In3GaGe4O14 in R-3m; DFT-PBEsol; mean atomic volume 10.3 Å3/atom
monoclinic Cs2Mg2Au2Se3S in Cm, No. 8; TASK; me* 0.47 m0
tetragonal SrLa2S2F4 in I4/mmm, No. 139, +1% biaxial strain in the (001) plane, other dimensions held; DFT-r2SCAN; strain energy 2.377 meV/atom; avg. in-plane stress (+ = tension) 2.041 GPa
cubic Ni4SnSiO8 in F-43m, No. 216, at 4 GPa; DFT-HSE06; a-axis lattice constant 8.253 Å; ρ 6.022 g/cm3; ⟨dNN⟩ 1.853 Å; minimum first-shell coordination distance d_min of Ni 1.996 Å; longest center-to-vertex distance in the Ni coordination polyhedron 2.128 Å; relative volume variation -1.957 %
Pt4GaSn in P4/mmm; DFT-HSE06 (remark: without LO-TO splitting); highest optical phonon frequency at Γ 238 cm-1
orthorhombic NbWRhCu in Pmm2, No. 25; DFT-HSE06 (remark: doubtful: it includes the strain energy of another functional's geometry); enthalpy of formation -0.03 eV per atom
Li2PbGeS4 in I-42m; DFT-PBEsol; mean atomic volume 20.2 Å3/atom
Rb2SeCl6 in Fm-3m; DFT-PBEsol; theoretical min. direct gap 2.692 eV
Zn3STe2 in C222; DFT-HSE06; theoretical band gap Eg 1.18 eV
Sr4Mg2Sb3As in Cm; DFT-PBEsol (remark: doubtful); average ε∞ 9.817; zero-frequency electronic refractive index (directional average) 3.133
ZrSnC2 in P3m1; DFT-r2SCAN; enthalpy of formation 0.14 eV per atom
Sn2SiS3Se3 in P3m1, on the lattice of Sn2GeS3Se3; r2SCAN+D3(BJ); lowest optical phonon frequency at Γ (imaginary shown as negative) 18.87 cm-1